Simulation summary

| compound | system | method | remark | result |
|---|---|---|---|---|
| the aqueous cleavage of the Ti-N bond of Ti(NH2)3-NHTi(NH2)3 (a cluster model of a nitrogen-rich nitride of Ti) by HF with H3O⁺ | 3 further explicit waters, etchant at 1 mol/L, its parts already together, a path on which the metal first binds the new group | ωB97M-V/C-PCM//B3LYP-D4 | this method missed its lab check; the change with temperature is unreliable; the metal has fewer neighbors than in many solids, so may react far more easily than its film; the metal may hold too few waters; ωB97M-V's barriers on metals are below measured ones; forms with a further bridge, which can be much lower, were left out | log10 of the reaction rate per bond in 1/s from the Eyring equation at 80 °C with the preassociated etchant complex at 1 M 5.1 |
| the aqueous cleavage of the Ge-Si bond of Ge(SiH3)(OH)2-SiH3 (a cluster model of SiGe) by water | 6 further explicit waters, in pure water, direct path with no adduct | ωB97M-V/C-PCM//B3LYP-D4 | this method missed its lab check; the change with temperature is unreliable; ωB97M-V's barriers for Ge and SiGe are far above those from measured etch rates | log10 of the pseudo-first-order Eyring rate constant per bond in s⁻¹ at 80 °C in pure water -12.0; log10 of the pseudo-first-order Eyring rate constant per bond in s⁻¹ at 160 °C in pure water -9.3 |
| H3PO4-induced splitting of WO2(OH)-OWO2OH (WO3 model cluster) at its W–O bond under aqueous conditions | 1 further explicit water, etchant at 1 mol/L, a path on which the metal first binds the new group | r²SCAN-D4/SMD//B3LYP-D4 | this method missed its lab check; the change with temperature is unreliable; the metal has fewer neighbors than in many solids, so may react far more easily than its film; the metal may hold too few waters; ωB97M-V's barriers on metals are below measured ones; forms with a further bridge, which can be much lower, were left out | log10 of the pseudo-first-order Eyring rate constant per bond in s⁻¹ at 80 °C and 1 mol/L etchant 7.6; log10 of the pseudo-first-order Eyring rate constant per bond in s⁻¹ at 160 °C and 1 mol/L etchant 8.7 |
| the aqueous cleavage of the Si-Ge bond of Si(GeH3)2(OH)-GeH3 (a cluster model of SiGe) by acid hydrolysis with H3O⁺ | 3 further explicit waters, etchant at 1 mol/L, direct path with no adduct | LC-ωPBE-D3(BJ)/SMD//B3LYP-D4 | this method missed its lab check; the change with temperature is unreliable; probably too high, as the hydronium must stay beside the bond; ωB97M-V's barriers for Ge and SiGe are far above those from measured etch rates | log10 of the pseudo-first-order Eyring rate constant per bond in s⁻¹ at 80 °C and 1 mol/L etchant -12.0; log10 of the pseudo-first-order Eyring rate constant per bond in s⁻¹ at 160 °C and 1 mol/L etchant -9.5 |